Relaxed structures from a DFT study of Sb on In's site at the inversion domain boundary of the type IDB* on (10-10) in InN (P63mc)

They can include metastable forms and reference structures, such as a clean host or a free molecule. Learned potentials proposed many of the starting structures, and made any amorphous part.

A guest at one site (In143N144Sb), relaxed in r2SCAN:
288
Lattice="10.6427 0 0 0 11.4441 0 0 0 36.9844" pbc="T T T"
In 10.641 11.441 0.948
In 3.55 0.005 0.952
In 7.089 0.005 0.952
N 3.539 3.565 0.985
N 7.101 3.565 0.985
N 10.641 3.569 0.96
In 3.549 5.74 0.958
In 7.09 5.74 0.958
In 10.641 5.741 0.95
N 3.543 9.282 0.964
N 7.096 9.282 0.964
N 10.641 9.275 0.961
In 1.762 2.856 1.948
In 8.879 2.856 1.948
N 1.768 0.7 1.986
N 5.32 0.695 1.988
N 8.872 0.7 1.986
In 5.32 2.86 1.981
N 1.77 6.413 1.994
N 5.32 6.425 1.986
N 8.869 6.413 1.994
In 1.771 8.593 1.98
In 5.319 8.595 1.981
In 8.867 8.593 1.98
In 1.805 0.007 4.016
In 5.321 0 4.032
In 8.837 0.007 4.017
N 5.322 3.565 4.034
In 5.321 5.743 4.029
In 1.769 5.77 4.038
In 8.874 5.77 4.038
N 1.767 9.297 4.04
N 5.321 9.278 4.039
N 8.874 9.297 4.04
N 1.67 3.523 4.096
N 8.974 3.523 4.095
N 3.547 0.701 5.063
N 7.096 0.702 5.063
N 0 0.825 5.058
Sb 0 2.862 5.05
In 3.573 2.854 5.075
In 7.072 2.854 5.074
N 0 6.427 5.062
N 3.542 6.41 5.058
N 7.1 6.41 5.058
In -0.001 8.599 5.055
In 3.548 8.588 5.056
In 7.093 8.588 5.056
N 0.001 3.529 6.975
In 3.554 -0.001 7.124
In 7.09 -0.001 7.123
N 3.551 3.579 7.098
N 7.094 3.579 7.098
In 3.552 5.745 7.124
In 7.091 5.745 7.124
In 0 5.767 7.114
N 0 9.303 7.1
N 3.545 9.283 7.106
N 7.097 9.283 7.105
In 0 0.009 7.159
N 1.777 0.697 8.103
N 5.322 0.693 8.107
N 8.866 0.697 8.103
In 1.805 2.887 8.108
In 5.322 2.899 8.118
In 8.839 2.888 8.107
N 1.767 6.391 8.113
N 5.322 6.411 8.115
N 8.876 6.392 8.113
In 1.775 8.612 8.112
In 5.321 8.617 8.116
In 8.868 8.612 8.112
N 8.879 2.884 10.25
In 1.774 0.67 10.28
In 5.323 0.666 10.277
In 8.871 0.671 10.28
N 1.767 2.884 10.25
N 5.323 2.874 10.268
In 1.774 6.391 10.285
In 5.323 6.393 10.282
In 8.872 6.391 10.285
N 1.774 8.595 10.265
N 5.323 8.599 10.271
N 8.871 8.595 10.265
In 0.002 3.556 11.268
In 3.548 3.553 11.261
In 7.098 3.553 11.261
N 0.001 5.716 11.279
N 3.548 5.715 11.274
N 7.097 5.715 11.274
In 0.001 9.27 11.264
In 3.548 9.272 11.264
In 7.098 9.272 11.264
N 0.001 11.437 11.269
N 3.547 11.438 11.27
N 7.099 11.439 11.27
In 0.002 0.692 13.328
In 3.55 0.694 13.327
In 7.098 0.694 13.326
N 0.002 2.859 13.313
N 3.547 2.861 13.31
N 7.1 2.861 13.31
In 0.002 6.419 13.333
In 3.55 6.417 13.329
In 7.098 6.417 13.329
N 0.002 8.585 13.316
N 3.549 8.584 13.316
N 7.098 8.584 13.316
In 1.776 3.549 14.34
In 5.324 3.548 14.335
In 8.871 3.549 14.34
N 1.776 5.72 14.342
N 5.324 5.719 14.34
N 8.871 5.72 14.342
In 1.776 9.271 14.341
In 5.324 9.271 14.34
In 8.871 9.271 14.341
N 1.776 11.442 14.339
N 5.324 11.442 14.338
N 8.871 11.442 14.339
In 1.777 0.688 16.391
In 5.325 0.688 16.39
In 8.872 0.688 16.391
N 1.777 2.858 16.387
N 5.325 2.859 16.384
N 8.872 2.858 16.387
In 1.777 6.411 16.393
In 5.324 6.41 16.391
In 8.872 6.41 16.393
N 1.777 8.581 16.389
N 5.324 8.58 16.387
N 8.872 8.581 16.389
In 0.003 3.548 17.412
In 3.551 3.548 17.41
In 7.098 3.548 17.41
N 0.003 5.719 17.412
N 3.551 5.719 17.412
N 7.098 5.719 17.412
In 0.003 9.271 17.413
In 3.551 9.271 17.412
In 7.098 9.27 17.412
N 0.003 11.441 17.411
N 3.551 11.441 17.411
N 7.098 11.441 17.411
In 0.003 0.687 19.46
In 3.551 0.687 19.46
In 7.098 0.687 19.46
N 0.003 2.858 19.459
N 3.551 2.858 19.458
N 7.098 2.858 19.458
In 0.003 6.409 19.461
In 3.551 6.409 19.461
In 7.098 6.409 19.461
N 0.003 8.58 19.46
N 3.551 8.58 19.459
N 7.098 8.58 19.459
In 1.777 3.549 20.481
In 5.325 3.549 20.481
In 8.872 3.549 20.481
N 1.777 5.719 20.483
N 5.325 5.719 20.483
N 8.872 5.719 20.483
In 1.777 9.271 20.481
In 5.325 9.271 20.481
In 8.872 9.271 20.481
N 1.777 11.442 20.482
N 5.325 11.442 20.482
N 8.872 11.442 20.482
In 1.777 0.688 22.532
In 5.324 0.687 22.532
In 8.872 0.688 22.532
N 1.777 2.859 22.53
N 5.324 2.859 22.53
N 8.872 2.859 22.53
In 1.777 6.409 22.532
In 5.324 6.409 22.532
In 8.872 6.409 22.532
N 1.777 8.581 22.53
N 5.324 8.581 22.53
N 8.872 8.581 22.53
In 0.003 3.555 23.546
In 3.551 3.555 23.546
In 7.098 3.555 23.546
In 0.003 9.277 23.546
In 3.551 9.277 23.546
In 7.098 9.277 23.546
N 0.003 0 23.552
N 3.551 0 23.552
N 7.098 0 23.552
N 0.003 5.722 23.553
N 3.551 5.722 23.553
N 7.098 5.722 23.553
In 0.002 0.688 25.608
In 3.55 0.688 25.608
In 7.097 0.688 25.608
N 0.002 2.853 25.595
N 3.549 2.853 25.595
N 7.097 2.853 25.595
In 0.002 6.41 25.609
In 3.55 6.41 25.609
In 7.097 6.41 25.609
N 0.002 8.575 25.595
N 3.549 8.575 25.595
N 7.097 8.575 25.595
N 1.776 0.014 26.599
N 5.323 0.014 26.598
N 8.871 0.014 26.599
In 1.776 3.529 26.595
In 5.323 3.529 26.595
In 8.871 3.529 26.595
N 1.776 5.735 26.599
N 5.323 5.735 26.598
N 8.871 5.735 26.599
In 1.776 9.251 26.594
In 5.323 9.251 26.594
In 8.871 9.251 26.594
In 1.774 0.036 28.759
In 5.321 0.036 28.759
In 8.868 0.036 28.759
N 1.774 3.551 28.756
N 5.321 3.551 28.755
N 8.868 3.551 28.756
In 1.774 5.758 28.759
In 5.321 5.757 28.759
In 8.868 5.757 28.759
N 1.773 9.273 28.755
N 5.321 9.273 28.755
N 8.868 9.273 28.755
In -0.001 2.876 29.746
In 3.548 2.877 29.746
In 7.094 2.876 29.746
In -0.001 8.598 29.744
In 3.547 8.599 29.745
In 7.094 8.599 29.745
N 0 0.712 29.759
N 3.547 0.712 29.759
N 7.094 0.712 29.759
N 0 6.434 29.758
N 3.547 6.434 29.759
N 7.094 6.434 29.759
In 3.547 0.01 31.807
In 7.093 0.01 31.807
In 10.641 0.01 31.807
N 3.548 3.565 31.805
N 7.092 3.565 31.804
N 10.641 3.565 31.804
In 3.547 5.732 31.807
In 7.093 5.732 31.807
In 10.641 5.732 31.807
N 3.547 9.287 31.802
N 7.093 9.287 31.801
N 10.641 9.287 31.801
N 1.772 0.706 32.825
N 5.32 0.707 32.827
N 8.867 0.706 32.825
In 1.773 2.876 32.82
In 5.32 2.877 32.827
In 8.866 2.876 32.82
N 1.772 6.428 32.824
N 5.32 6.428 32.827
N 8.867 6.428 32.824
In 1.772 8.599 32.819
In 5.32 8.599 32.822
In 8.867 8.599 32.819
In 1.773 0.013 34.869
In 5.319 0.014 34.872
In 8.866 0.013 34.869
N 1.774 3.566 34.876
N 5.319 3.567 34.886
N 8.864 3.566 34.876
In 1.773 5.736 34.869
In 5.319 5.738 34.873
In 8.865 5.736 34.869
N 1.772 9.288 34.872
N 5.319 9.288 34.875
N 8.866 9.288 34.872
N 3.544 0.707 35.9
N 7.094 0.707 35.9
N 10.64 0.704 35.898
In 3.544 2.876 35.898
In 7.094 2.876 35.898
In 10.641 2.873 35.88
N 3.544 6.425 35.9
N 7.094 6.425 35.9
N 10.64 6.425 35.895
In 3.545 8.596 35.892
In 7.093 8.596 35.892
In 10.64 8.596 35.886

A guest at one site (In143N144Sb), relaxed in r2SCAN:
288
Lattice="10.6427 0 0 0 11.4441 0 0 0 36.9844" pbc="T T T"
In 7.091 0.006 0.952
N 0.003 3.548 0.969
N 3.537 3.548 0.969
N 7.092 3.558 0.963
In 3.545 5.728 0.959
In 7.091 5.728 0.954
In 10.637 5.728 0.959
N 3.545 9.281 0.969
N 7.092 9.282 0.966
N 10.637 9.281 0.968
In 3.576 11.436 0.957
In 10.607 11.436 0.957
In 1.77 8.585 1.949
N 5.318 0.704 1.992
N 8.865 0.704 1.992
In 1.77 2.904 1.991
In 5.322 2.875 1.982
In 8.861 2.875 1.982
N 1.77 6.431 1.996
N 5.317 6.41 1.989
N 8.866 6.41 1.989
In 5.324 8.574 1.981
In 8.859 8.574 1.981
N 1.77 0.658 2.115
Sb 1.77 0.005 4.04
N 5.312 3.546 4.041
N 8.87 3.546 4.041
N 1.77 3.564 4.039
In 1.77 5.74 4.039
In 5.318 5.728 4.037
In 8.864 5.728 4.037
N 5.316 9.284 4.035
N 8.865 9.284 4.035
N 1.77 9.41 4.039
In 5.341 11.439 4.016
In 8.84 11.439 4.016
N 0.101 0.658 5.001
N 3.438 0.658 5
N 7.091 0.7 5.062
In 0.001 2.901 5.056
In 3.539 2.901 5.056
In 7.091 2.873 5.064
N 0.002 6.433 5.059
N 3.538 6.433 5.059
N 7.091 6.413 5.06
In 3.574 8.584 5.075
In 7.091 8.576 5.06
In 10.608 8.584 5.075
In 7.092 0.002 7.123
N 3.542 3.561 7.098
N 7.092 3.573 7.106
N 10.641 3.561 7.099
In 3.544 5.734 7.125
In 7.092 5.736 7.124
In 10.639 5.734 7.125
N 0.001 9.29 7.107
N 3.54 9.29 7.106
N 7.092 9.286 7.104
In 0.008 11.44 7.158
In 3.533 11.44 7.158
N 1.77 0.7 8.111
N 5.311 0.696 8.086
N 8.873 0.696 8.086
In 1.77 2.908 8.121
In 5.321 2.906 8.111
In 8.862 2.906 8.111
N 1.771 6.396 8.117
N 5.316 6.406 8.112
N 8.868 6.406 8.112
In 1.77 8.597 8.118
In 5.322 8.61 8.117
In 8.861 8.61 8.117
In 1.773 0.674 10.288
In 5.318 0.668 10.269
In 8.87 0.668 10.269
N 1.773 2.877 10.272
N 5.32 2.871 10.264
N 8.868 2.871 10.265
In 1.773 6.383 10.286
In 5.32 6.388 10.28
In 8.868 6.388 10.281
N 1.773 8.591 10.271
N 5.32 8.595 10.27
N 8.868 8.595 10.27
In 3.549 3.549 11.267
In 7.094 3.547 11.262
In 10.639 3.549 11.267
N 3.548 5.712 11.278
N 7.094 5.711 11.275
N 10.64 5.712 11.278
In -0.001 9.269 11.265
In 3.546 9.269 11.265
In 7.094 9.271 11.263
N 3.548 11.435 11.269
N 7.094 11.437 11.26
N 10.64 11.435 11.27
In 3.549 0.693 13.326
In 7.095 0.694 13.32
In 10.641 0.693 13.326
N -0.001 2.86 13.318
N 3.548 2.86 13.318
N 7.095 2.861 13.315
In -0.001 6.417 13.33
In 3.548 6.417 13.33
In 7.095 6.416 13.327
N 0 8.584 13.318
N 3.547 8.584 13.318
N 7.095 8.584 13.316
N 1.774 -0.001 14.338
N 5.323 -0.001 14.338
N 8.867 -0.001 14.338
In 1.774 3.55 14.34
In 8.868 3.55 14.34
In 5.322 3.55 14.34
N 1.774 5.721 14.342
N 5.322 5.721 14.342
N 8.868 5.721 14.342
In 1.774 9.272 14.341
In 5.322 9.272 14.34
In 8.868 9.272 14.34
In 1.775 0.692 16.39
In 5.323 0.692 16.389
In 8.869 0.692 16.389
N 1.775 2.862 16.389
N 5.323 2.861 16.388
N 8.869 2.861 16.388
In 1.775 6.414 16.392
In 5.323 6.414 16.392
In 8.869 6.414 16.392
N 1.775 8.584 16.389
N 5.322 8.584 16.389
N 8.87 8.584 16.389
N 0 0.001 17.411
N 3.549 0.001 17.411
N 7.096 0.001 17.412
In 0.001 3.552 17.412
In 3.549 3.553 17.412
In 7.096 3.553 17.412
N 0.001 5.723 17.413
N 3.549 5.723 17.413
N 7.096 5.723 17.413
In 0.001 9.275 17.412
In 3.549 9.275 17.412
In 7.096 9.275 17.412
In 0.001 0.693 19.46
In 3.549 0.693 19.46
In 7.097 0.693 19.46
N 0.001 2.863 19.46
N 3.549 2.863 19.46
N 7.096 2.863 19.46
In 0.001 6.415 19.461
In 3.549 6.415 19.461
In 7.097 6.415 19.461
N 0.001 8.585 19.46
N 3.549 8.585 19.46
N 7.096 8.585 19.46
N 1.775 0.003 20.483
N 5.323 0.003 20.483
N 8.87 0.003 20.483
In 1.775 3.555 20.481
In 5.323 3.555 20.482
In 8.87 3.555 20.482
N 1.775 5.725 20.483
N 5.323 5.725 20.484
N 8.87 5.725 20.484
In 1.775 9.277 20.482
In 5.323 9.277 20.482
In 8.87 9.277 20.482
In 1.775 0.693 22.533
In 5.323 0.693 22.533
In 8.87 0.693 22.533
N 1.775 2.864 22.53
N 5.323 2.864 22.53
N 8.87 2.864 22.53
In 1.775 6.415 22.533
In 5.323 6.416 22.533
In 8.87 6.416 22.533
N 1.775 8.587 22.531
N 5.323 8.587 22.531
N 8.87 8.587 22.531
In 0.001 3.56 23.546
In 3.549 3.56 23.546
In 7.097 3.56 23.546
In 0.001 9.282 23.546
In 3.549 9.282 23.546
In 7.097 9.282 23.546
N 0.001 0.005 23.554
N 3.549 0.005 23.554
N 7.097 0.005 23.554
N 0.001 5.727 23.554
N 3.549 5.727 23.554
N 7.097 5.727 23.554
In 0.001 0.693 25.61
In 3.549 0.693 25.61
In 7.096 0.693 25.61
N 0.001 2.857 25.595
N 3.549 2.857 25.595
N 7.096 2.857 25.595
In 0.001 6.415 25.61
In 3.549 6.415 25.61
In 7.096 6.415 25.61
N 0.001 8.58 25.596
N 3.549 8.58 25.596
N 7.096 8.58 25.596
N 1.775 0.018 26.6
N 5.323 0.018 26.602
N 8.87 0.018 26.602
In 1.775 3.533 26.594
In 5.323 3.533 26.595
In 8.87 3.533 26.595
N 1.775 5.74 26.599
N 5.322 5.74 26.6
N 8.87 5.74 26.6
In 1.775 9.255 26.595
In 5.322 9.255 26.596
In 8.87 9.255 26.596
In 1.773 0.037 28.761
In 5.322 0.037 28.762
In 8.868 0.037 28.762
N 1.773 3.552 28.755
N 5.321 3.552 28.756
N 8.868 3.552 28.756
In 1.773 5.759 28.759
In 5.321 5.759 28.76
In 8.868 5.759 28.76
N 1.773 9.274 28.756
N 5.321 9.275 28.757
N 8.868 9.275 28.757
In -0.001 2.877 29.744
In 3.547 2.877 29.744
In 7.095 2.877 29.746
In -0.001 8.599 29.745
In 3.547 8.599 29.745
In 7.095 8.6 29.747
N 0 0.712 29.762
N 3.547 0.712 29.762
N 7.095 0.712 29.766
N -0.001 6.434 29.76
N 3.547 6.434 29.76
N 7.095 6.435 29.761
In 3.545 0.007 31.809
In 7.093 0.009 31.815
In 10.642 0.007 31.809
N 3.546 3.563 31.802
N 7.094 3.563 31.805
N 10.641 3.563 31.802
In 3.546 5.73 31.807
In 7.094 5.731 31.809
In 10.641 5.73 31.807
N 3.546 9.285 31.804
N 7.094 9.286 31.806
N 10.641 9.285 31.804
N 1.772 0.702 32.832
N 5.316 0.704 32.834
N 8.871 0.704 32.833
In 1.772 2.874 32.819
In 5.319 2.875 32.821
In 8.868 2.875 32.821
N 1.772 6.425 32.826
N 5.319 6.425 32.827
N 8.868 6.425 32.827
In 1.772 8.595 32.819
In 5.32 8.596 32.822
In 8.867 8.596 32.822
In 1.771 0.003 34.872
In 5.315 0.011 34.876
In 8.869 0.011 34.876
N 1.771 3.561 34.873
N 5.317 3.56 34.877
N 8.868 3.56 34.877
In 1.771 5.731 34.87
In 5.319 5.731 34.871
In 8.866 5.731 34.871
N 1.771 9.28 34.877
N 5.317 9.286 34.878
N 8.868 9.286 34.878
N 0.009 0.701 35.921
N 3.533 0.701 35.921
N 7.092 0.701 35.9
In 0 2.875 35.891
In 3.543 2.875 35.891
In 7.092 2.871 35.892
N 3.544 6.418 35.902
N 7.092 6.422 35.897
N 10.641 6.418 35.902
In 3.547 8.586 35.888
In 7.092 8.591 35.893
In 10.638 8.586 35.888

A guest at one site (In143N144Sb), relaxed in r2SCAN:
288
Lattice="10.6427 0 0 0 11.4441 0 0 0 36.9844" pbc="T T T"
In 3.58 0.006 0.944
In 10.612 0.006 0.944
N 0.106 3.522 1.026
N 3.443 3.522 1.026
N 7.096 3.563 0.964
In 7.096 5.74 0.955
In 0.006 5.768 0.964
In 3.544 5.768 0.964
N 0.007 9.296 0.968
N 3.543 9.296 0.968
N 7.097 9.275 0.967
In 7.096 11.442 0.959
N 5.322 0.701 1.991
N 8.871 0.701 1.991
N 1.775 0.827 1.988
Sb 1.775 2.866 1.987
In 5.347 2.857 2.011
In 8.845 2.857 2.011
N 1.775 6.427 1.988
N 5.317 6.409 1.986
N 8.876 6.409 1.986
In 1.775 8.601 1.988
In 5.324 8.59 1.99
In 8.869 8.59 1.99
N 1.774 3.522 3.911
N 5.323 3.568 4.035
N 8.869 3.568 4.035
In 5.327 5.74 4.045
In 8.866 5.74 4.045
In 1.775 5.769 4.036
N 1.775 9.295 4.031
N 5.322 9.274 4.038
N 8.871 9.274 4.038
In 5.329 11.44 4.045
In 8.864 11.439 4.045
In 1.775 0.006 4.078
N -0.001 0.699 5.058
N 3.55 0.699 5.058
N 7.096 0.7 5.06
In 3.58 2.851 5.062
In 7.096 2.866 5.068
In 10.611 2.851 5.062
N 0.007 6.411 5.058
N 3.542 6.411 5.058
N 7.096 6.421 5.064
In 0 8.588 5.061
In 3.55 8.588 5.061
In 7.096 8.587 5.065
In 3.55 0.008 7.131
In 7.095 0.013 7.125
In 10.641 0.008 7.131
N 0.012 3.572 7.083
N 3.536 3.572 7.083
N 7.095 3.573 7.105
In 0.003 5.74 7.128
In 3.545 5.74 7.128
In 7.095 5.738 7.127
N 0.001 9.289 7.104
N 3.547 9.289 7.104
N 7.095 9.294 7.109
N 1.774 0.687 8.11
N 5.321 0.695 8.107
N 8.87 0.695 8.107
In 1.774 2.89 8.109
In 5.318 2.9 8.106
In 8.872 2.9 8.107
N 1.774 6.411 8.115
N 5.32 6.409 8.112
N 8.871 6.409 8.112
In 1.774 8.618 8.114
In 5.322 8.618 8.112
In 8.869 8.617 8.112
In 1.772 0.668 10.277
In 5.319 0.672 10.274
In 8.867 0.672 10.274
N 1.772 2.876 10.264
N 5.316 2.88 10.262
N 8.87 2.88 10.262
In 1.772 6.394 10.28
In 5.319 6.392 10.278
In 8.868 6.392 10.278
N 1.772 8.6 10.27
N 5.319 8.598 10.269
N 8.867 8.598 10.269
In 3.544 3.552 11.262
In 7.093 3.552 11.257
In 10.642 3.552 11.262
N 3.545 5.716 11.275
N 7.093 5.716 11.273
N 10.641 5.716 11.275
In 3.546 9.274 11.263
In 7.093 9.274 11.261
In 10.64 9.274 11.263
N 3.547 11.439 11.272
N 7.093 11.44 11.27
N 10.64 11.439 11.272
In 3.544 0.696 13.325
In 7.092 0.696 13.323
In 10.639 0.695 13.325
N 3.544 2.863 13.315
N 7.092 2.863 13.311
N 10.639 2.863 13.315
In 3.544 6.418 13.326
In 7.092 6.418 13.324
In 10.639 6.418 13.326
N 3.544 8.585 13.317
N 7.092 8.585 13.315
N 10.639 8.585 13.317
N 1.77 0 14.339
N 5.318 0 14.338
N 8.865 0 14.338
In 1.77 3.551 14.338
In 5.318 3.551 14.336
In 8.865 3.551 14.336
N 1.77 5.722 14.34
N 5.318 5.722 14.339
N 8.865 5.722 14.339
In 1.77 9.273 14.339
In 5.318 9.273 14.338
In 8.865 9.273 14.338
In 1.769 0.69 16.388
In 5.317 0.69 16.388
In 8.864 0.69 16.388
N 1.769 2.86 16.387
N 5.317 2.861 16.385
N 8.864 2.861 16.385
In 1.769 6.412 16.39
In 5.317 6.412 16.389
In 8.864 6.412 16.389
N 1.769 8.583 16.387
N 5.317 8.583 16.387
N 8.864 8.583 16.387
N 3.543 -0.001 17.41
N 7.091 -0.001 17.41
N 10.638 -0.001 17.41
In 3.543 3.55 17.409
In 7.091 3.55 17.409
In 10.638 3.55 17.409
N 3.543 5.721 17.41
N 7.091 5.721 17.41
N 10.638 5.721 17.41
In 3.543 9.273 17.41
In 7.091 9.273 17.41
In 10.638 9.273 17.41
In 3.543 0.689 19.458
In 7.09 0.689 19.458
In 10.638 0.689 19.458
N 3.543 2.86 19.457
N 7.09 2.86 19.457
N 10.638 2.86 19.457
In 3.543 6.411 19.459
In 7.09 6.411 19.459
In 10.638 6.411 19.459
N 3.543 8.582 19.458
N 7.09 8.582 19.458
N 10.638 8.582 19.458
N 1.769 0 20.481
N 5.317 0 20.481
N 8.864 -0.001 20.481
In 1.769 3.551 20.48
In 5.317 3.551 20.48
In 8.864 3.551 20.48
N 1.769 5.721 20.481
N 5.317 5.721 20.481
N 8.864 5.721 20.481
In 1.769 9.273 20.48
In 5.317 9.273 20.48
In 8.864 9.273 20.48
In 1.77 0.689 22.53
In 5.317 0.689 22.53
In 8.865 0.689 22.53
N 1.77 2.861 22.529
N 5.317 2.861 22.529
N 8.865 2.861 22.529
In 1.77 6.411 22.53
In 5.317 6.411 22.53
In 8.865 6.411 22.53
N 1.77 8.582 22.528
N 5.317 8.582 22.528
N 8.865 8.582 22.528
In 3.543 3.556 23.545
In 7.091 3.556 23.544
In 10.638 3.556 23.545
In 3.543 9.278 23.544
In 7.091 9.278 23.544
In 10.638 9.278 23.544
N 3.543 0.002 23.551
N 7.091 0.001 23.551
N 10.638 0.002 23.551
N 3.543 5.724 23.551
N 7.091 5.724 23.551
N 10.638 5.724 23.551
In 3.545 0.69 25.606
In 7.092 0.69 25.606
In 10.639 0.69 25.606
N 3.545 2.855 25.595
N 7.092 2.855 25.594
N 10.639 2.855 25.595
In 3.545 6.412 25.607
In 7.092 6.412 25.607
In 10.639 6.412 25.607
N 3.545 8.576 25.593
N 7.092 8.576 25.593
N 10.64 8.576 25.594
N 1.771 0.015 26.597
N 5.319 0.016 26.597
N 8.866 0.016 26.598
In 1.771 3.53 26.594
In 5.319 3.53 26.595
In 8.865 3.53 26.595
N 1.771 5.737 26.597
N 5.319 5.737 26.598
N 8.866 5.737 26.598
In 1.771 9.253 26.592
In 5.319 9.253 26.592
In 8.866 9.253 26.592
In 1.773 0.037 28.756
In 5.322 0.037 28.757
In 8.868 0.037 28.757
N 1.774 3.553 28.757
N 5.323 3.553 28.758
N 8.867 3.553 28.758
In 1.773 5.759 28.757
In 5.322 5.76 28.757
In 8.868 5.76 28.757
N 1.774 9.275 28.753
N 5.322 9.275 28.754
N 8.868 9.275 28.754
In 3.549 2.877 29.743
In 10.641 2.877 29.743
In -0.001 8.6 29.741
In 3.548 8.6 29.741
In 7.095 8.6 29.744
N 0 0.713 29.758
N 3.547 0.713 29.758
N 7.095 0.714 29.761
In 7.095 2.878 29.75
N 0 6.435 29.758
N 3.547 6.435 29.758
N 7.095 6.435 29.761
In 0 0.008 31.803
In 3.55 0.008 31.803
In 7.096 0.009 31.806
N 3.551 3.564 31.805
N 7.096 3.564 31.816
N 10.641 3.564 31.805
In 0 5.731 31.803
In 3.55 5.731 31.803
In 7.096 5.733 31.807
N 0 9.286 31.801
N 3.549 9.286 31.801
N 7.096 9.286 31.804
N 1.775 0.703 32.826
N 5.321 0.706 32.828
N 8.871 0.706 32.828
In 1.775 2.873 32.808
In 5.321 2.875 32.827
In 8.871 2.875 32.826
N 1.775 6.425 32.823
N 5.321 6.424 32.828
N 8.871 6.424 32.828
In 1.775 8.595 32.813
In 5.322 8.596 32.819
In 8.87 8.596 32.819
In 5.327 0.003 34.866
In 8.866 0.003 34.866
N 1.775 3.568 34.874
N 5.315 3.564 34.899
N 8.878 3.564 34.899
In 1.775 5.74 34.863
In 5.326 5.738 34.871
In 8.867 5.738 34.871
N 1.775 9.274 34.874
N 5.32 9.28 34.877
N 8.873 9.28 34.877
In 1.775 11.439 34.862
N 0.006 0.7 35.899
N 3.544 0.7 35.899
N 7.097 0.694 35.901
In 0.013 2.856 35.863
In 3.537 2.856 35.863
In 7.096 2.859 35.896
N 0.003 6.412 35.906
N 3.547 6.412 35.906
N 7.097 6.424 35.898
In 0.002 8.592 35.893
In 3.549 8.593 35.893
In 7.097 8.594 35.894
